Simulation summary

## ordered Ga0.75Al0.25N (P3m1, No. 156), -1% uniaxial strain along [0001]
DFT-PBE results
average Poisson strain: 0.189 %

## Ti6GaBSb (P-6, No. 174), +0.5% uniaxial strain along [0001]
DFT-PBE results
average Poisson strain: -0.132 %

## HfSSe (P3m1), -1% uniaxial strain along [11-20]
PBE+D3(BJ) results
average Poisson strain: 0.173 %

## WN2 (P-6m2), +2% uniaxial strain along [1-100]
DFT-PBEsol results
average Poisson strain: -0.400 %

## Cd7S5Se2 (R3m, No. 160), +2% uniaxial strain along [1-100]
DFT-PBEsol results
average Poisson strain: -0.721 %

## Cu2WS2Se2 (P2, No. 3), +1.5% uniaxial strain along [010]
rev-vdW-DF2 results
remark: doubtful
average Poisson strain: -0.266 %

## 1T-SnSe2, -2.25% uniaxial strain along [1-100]
PBE+D3(BJ) results
average Poisson strain: 0.727 %

## CoFe (R-3m, No. 166), -1.5% uniaxial strain along [0001]
DFT-PBEsol results
average Poisson strain: 0.558 %

## ordered W0.25Mo0.75N (P-3m1, No. 164), -1.5% uniaxial strain along [0001]
DFT (r2SCAN) results
average Poisson strain: 0.393 %

## ordered Ge0.5Sn0.5C (R3m, No. 160), +1.6% uniaxial strain along [0001]
DFT-PBE results
average Poisson strain: -0.147 %

## Sc2InN3 (P-3m1, No. 164), -1% uniaxial strain along [0001]
DFT (r2SCAN) results
average Poisson strain: 0.192 %

## NiPt (P-6m2, No. 187), +2.4% uniaxial strain along [0001]
DFT-PBEsol results
average Poisson strain: -0.676 %